Crystal  Case  Method  Remark  Adsorption energy E_ads of the reactant (negative = exothermic) [eV]  Energy of reaction from isolated reactants to product [eV]
Cl-terminated Si(001)-2×1 (except at the reaction site)  reaction SiHCl3(g) → SiCl3* + H* (dissociative adsorption) at the two atoms of one dimer (bare Si and bare Si), cell area 2.36 nm²  HSE06-D3(BJ)//r²SCAN+rVV10  not checked against measurements  -0.77  -2.37